First-principles data

## c-In2O3, gallium on the indium site neighboring a vacancy on the indium sublattice, in its lowest form at each charge
DFT-r2SCAN results
remark: not checked against measurements
relaxation volume in charge state -1 with the Fermi level at the valence band maximum: -8.8 Å³
relaxation volume in charge state -1 with the Fermi level at the conduction band minimum: -14.2 Å³
biaxial strain coefficient of the defect formation energy ((001) plane, tensile positive), lowest value over all orientations, charge state -1, Fermi energy at the valence-band edge: 43 meV/%
upper bound over defect orientations of the formation energy change per unit tensile biaxial strain in the (001) plane, charge -1, Fermi level at VBM: 179 meV/%
lowest slope of formation energy vs. tensile strain among defect orientations, uniaxial stress along [110], charge -1, Fermi level at the valence band maximum: 3 meV/%
strain coefficient of the formation energy (tension positive) for uniaxial loading along [110] with free lateral relaxation, most positive over orientations, charge -1, Fermi level at E_V: 112 meV/%

## AlN, chromium on the aluminum site, charge -2, spin 5/2, about C3v symmetry, nucleus: Cr with 4 N at 2.13 to 2.15 Å, part of the defect and with the most spin
PBEsol on HSE06 geometries results
remark: not checked against measurements
eQV_zz/h at the ⁵³Cr nucleus: 0.86 MHz

## fluorinated m-HfO2(-111) with 18.3 F/nm², reaction Hf* + NH3(g) → Hf(NH3)* at a top Hf atom (originally bonded to 6 F; already out on the surface, 6.3 Å from its lattice site), in a rebuilt form of the surface, 1.31 nm² cell
ωB97M-V//r²SCAN+rVV10 results
remark: not checked against measurements; the surface has many rebuilt forms, and lower ones may exist; the surface is metastable, as it has a lower form
reaction energy of the ligand uptake step: -1.59 eV

## Mo in Im-3m, ordered alloy with Li substituting for 1 of 16 Mo atoms, neutral Mo15Li cell of symmetry Pm-3m, in tension along [100], other stresses relaxed
DFT-r2SCAN results
d(Mo–Mo) (most elongated Mo–Mo bond, tensile strain ε = 12.5%): 3.595 Å
d(Mo–Mo) (most elongated Mo–Mo bond, tensile strain ε = 13.9%): 3.648 Å
d(Mo–Mo) (most elongated Mo–Mo bond, tensile strain ε = 15%): 3.690 Å
d(Mo–Mo) (most elongated Mo–Mo bond, tensile strain ε = 16.2%): 3.737 Å
d(Mo–Mo) (most elongated Mo–Mo bond, tensile strain ε = 17.5%): 3.780 Å

## hydroxylated anatase TiO2(001) surface (4.7 terminal OH/nm²), C atom (bonded to H, N and C; one of 2 alike) of intact adsorbed pyridine, coverage 0.78 per nm²
PBEsol ΔSCF on r²SCAN+rVV10 geometries results
remark: the real surface's full reconstruction is left out
binding energy E_b of the carbon 1s level with respect to the vacuum level of the surface without adsorbates (calibrated to one measured line): 291.21 eV

## amorphous 1:3:2 indium-gallium-zinc oxide, mean spectrum of 8 random O atoms, defect-free, quenched sample 7, 1 eV broadening, energy scale calibrated to ZnO's measured peak
r²SCAN with half a core hole results
remark: such values missed their lab check; a learned potential made the glass
O K-edge absorption threshold (taken at a cross-section of 0.25 Mb): 532.57 eV
intensity-weighted mean energy of the O K-edge absorption (528–548 eV): 539.18 eV
location of the 1st of 2 maxima in the O K-edge absorption cross-section: 535.2 eV
position of the 2nd of 2 oxygen K-edge absorption peaks: 538.0 eV

## (110) face of silicon with F at a coverage of 9.6 nm⁻² substituting for H in an original termination of one H per outermost atom, recoil ejection of F from the surface, kick along the outward normal to the F atom, which has 1 F-Si bond to the surface and lies 0.05 Å below the highest atom, 1.25 nm² cell at 0 K
DFT-r2SCAN results
remark: Bader's method divides the host's own bonds unreliably
mean Bader charge ⟨q_Si⟩ of its bonding partners before the recoil: 0.91 e

## bare TiN(100), one impact of a neutral 5 eV O atom, incident along the normal, on a line that passes 1.08 Å from N at the top and 1.12 Å from Ti 0.2 Å below the top, slab at 0 K
r²SCAN molecular dynamics results
remark: one trajectory, not a mean
max. O depth relative to the highest host atom (positive below, negative above): -0.79 Å
projectile–N distance of closest approach: 1.73 Å
projectile–Ti distance of closest approach: 1.36 Å

## O-vacancy defect near the interface of an amorphous ZrO2 film on amorphous Al2O3, 4.1 Å into the amorphous Al2O3 from interface 1, at a site bonded to 3 Al
HISS results
remark: one site in one model; shallow levels aren't counted; a nearby site is lower; a lower state of another sort isn't counted; includes a wider rearrangement of the stack; a lower structure may be missing
energetically favored charge state with the Fermi level at the top of the valence band of amorphous ZrO2: 2 e
stable charge state at the CBM of amorphous ZrO2: 0.00 e

## wurtzite ZnO with Be on 8.33% of the cation sites, (0001) film at +2% biaxial strain, one quasi-random Zn44Be4O48 cell, lowest unconstrained path found for polarization reversal in 48 formula units
HSE06 on r²SCAN+rVV10 geometries results
theoretical bandgap energy (at the transition state): 2.83 eV

## amorphous 3:2:1 indium-gallium-zinc oxide, Ga atom (bonded to 4 O; 2.39 Å from the defect) at interstitial H (charge +1; as a hydroxyl; nearest metals Ga at 2.4 Å, Zn at 2.5 Å, Ga at 2.8 Å, Zn at 2.9 Å and Ga at 3.1 Å)
LAK on r²SCAN geometries results
remark: such values missed their lab check; a learned potential made the glass
⁷¹Ga quadrupolar coupling constant C_Q: -15.8 MHz

## C_i near the SiO2/4H-SiC(1-100) interface, 1.2 Å into the amorphous SiO2 from interface 2, bonded to 1 C + 3 Si at charge +2, bonded to 4 Si at charge -2
DFT-r2SCAN results
remark: one site in one model; includes a wider rearrangement of the stack; the defect moves or rebonds away from this site; not converged with the cell's size; the same calculation in HSE06 missed its lab check
U_eff = E(q+1) + E(q−1) − 2E(q) at q = 0: 0.44 eV
U_eff = E(q+1) + E(q−1) − 2E(q) at q = -1: 1.46 eV

## oxidation of the SiGe model compound SiH(GeH3)(OH)–H at the Si–H bond with HO2⁻ in aqueous solution, 3 further explicit waters, etchant at 1 mol/L, multistep oxidation
r²SCAN-D4/SMD//B3LYP-D4 results
remark: this method missed its lab check
Gibbs energy change ΔG for forming the prereaction complex from the separated reactants at 25 °C: -16.6 kJ/mol
Gibbs free energy of the first transition state (Si-O bond formation) relative to the separated reactants at 25 °C: 20.5 kJ/mol
relative Gibbs energy of the intermediate adduct (25 °C, separated reactants taken as zero): -8.5 kJ/mol
Gibbs free energy change from the separate reactants to transition state 2 (O–H bond formation, Si–H and O–O bond rupture, H transfer) at 25 °C: 4.2 kJ/mol
Gibbs free energy change from the separated reactants to the product complex at 25 °C: -448.9 kJ/mol

## gaseous Te(hmds), name: (bis(trimethylsilyl)amido)tellurium
ωB97M-V//ωB97X-D3(BJ) results
remark: not checked against measurements
IP_ad: 7.26 eV

## dissociation of adsorbed SiCl2I2 into SiClI2* and Cl* on Si-terminated Mo5Si3(110)
RPBE//rev-vdW-DF2 results
remark: DFT didn't follow the whole path; the reactant is unbound in this method, so this means little
forward barrier E_a,fwd, referenced to the adsorbed reactant: 0.07 eV

## non-crystalline Al2O3 on top of a single MoS2 monolayer, O atom (bonded to 2 Al at 1.72 to 1.74 Å with an angle of 119°; 3.1 Å from the defect's centre; 1.6 Å into the amorphous Al2O3 from the interface) at an O dangling bond (backed by two Al) (charge -1; 1.1 Å into the amorphous Al2O3 from the interface) in a stack
r²SCAN ΔSCF on HSE06+D3(BJ) geometries results
remark: atoms' shifts narrowly missed their lab check; one small model of the interface; includes a wider rearrangement of the stack
E_B(O 1s, with defect) − E_B(O 1s, same atom without defect): -0.99 eV

## indium gallium oxide (amorphous, 1 In per 2 Ga), In atom (bonded to 5 O; 3.35 Å from the defect) at an O vacancy (charge 0; the missing O was bonded to 2 Ga; nearest metals Ga at 1.6 Å, Ga at 1.7 Å, Ga at 2.6 Å, In at 3.3 Å and In at 3.5 Å)
DFT-r2SCAN results
remark: not checked against measurements; a learned potential made the glass; with the core hole its sign may differ
initial-state ΔBE(In 1s) vs. the In mean in the defect-free film: 0.33 eV
initial-state In 1s core-level binding energy shift relative to the same atom in the defect-free structure: -0.08 eV

## amorphous SiO2 layer between (001)-oriented TaN electrodes with an additional 4.0 oxygen atoms per square nanometre, Ta atom (bonded to 5 N at 2.18 to 2.34 Å; 1.9 Å from the defect's centre; 4.4 Å into the electrode from the electrode's other outer plane) at an N vacancy (4.4 Å into the electrode from the electrode's outer plane) in a stack
LAK ΔSCF on r²SCAN geometries results
remark: atoms' shifts narrowly missed their lab check; one small model of the interface
E_B(Ta 4f, with defect) − E_B(Ta 4f, same atom without defect): -0.71 eV

## amorphous Ga2O3, O atom (neighbours Ga at 1.80 Å (which has 4 O), Ga at 1.87 Å (4 O), Ga at 2.13 Å (6 O)), defect-free, quenched sample 8, 1 eV broadening, energy scale calibrated to ZnO's measured peak
LAK with a full core hole on r²SCAN geometries results
remark: such values missed their lab check; a learned potential made the glass
O K-edge absorption threshold (taken at a cross-section of 0.25 Mb): 531.77 eV
intensity-weighted mean energy of the O K-edge absorption (528–548 eV): 538.70 eV
location of the 1st of 2 maxima in the O K-edge absorption cross-section: 534.7 eV
position of the 2nd of 2 oxygen K-edge absorption peaks: 538.1 eV

## ζ-Nb2O5, iron interstitial, with the pure elements as reservoirs
DFT-HSE06 results
remark: a lower state may be missing; a hybrid suits this metal reservoir poorly; not checked against measurements
formation energy ΔE_f with the Fermi level at the center of the bandgap: -3.29 eV
ground-state defect charge for E_F − E_V = E_g/2: 3 e
formation energy at the VBM for charge state +3: -9.41 eV
formation energy at the VBM for charge state +2: -6.81 eV
formation energy at the VBM for charge state +1: -3.06 eV
formation energy at the VBM for charge state 0: 0.96 eV

## 4H-SiC(000-1), with one H on each top C atom, after adsorbing 1.0 HF per nm², 0.98 nm² cell
r²SCAN+rVV10 results
remark: a rebuilt layer, which a real surface needn't reach; on the hexagonally stacked one of this polytype's two terraces
mean Bader charge before modification of surface C bonded to 1 H of the added atoms: -2.89 e
mean net atomic charge (Bader) after modification, surface C with 1 added H neighbors: -2.15 e
mean C–Si back-bond length before modification, for back bonds that stay intact, surface C bonded to 1 of the added H: 1.884 Å
d_bb(C–Si), mean over intact back bonds, after modification, surface C bonded to 1 added H: 1.866 Å

## the reaction CH3CH(CH3)OH* → CH3CH(CH2)OH* + H* on Ir(111) precovered with 1.9 (EtCp) per nm², 1.61 nm² cell
rev-vdW-DF2 results
remark: this method missed its lab check on clean surfaces' barriers
forward barrier E_a,fwd, referenced to the adsorbed reactant: 0.86 eV

## C2H6 adsorbed on bare Ti(0001), coverage 0.84 per nm², intact
rev-vdW-DF2 results
remark: the program warned about an electronic state
shortest C-Ti bond length between adsorbate and surface: 2.57 Å

## β-Si3N4(0001) with 6.0 NH2 and 6.0 NH per nm², etch step (*N)2(*NH)Si(NH2) + HF(g) + MeOH(g) → (*N)2(*NH)SiF + CH3OH(g) + NH3(g) (HF replacing NH2, with MeOH as the proton's relay), 1.50 nm² cell
r²SCAN+rVV10 results
remark: other bonds change too
zero-point energy contribution to the activation energy from the adsorbed state: 0.07 eV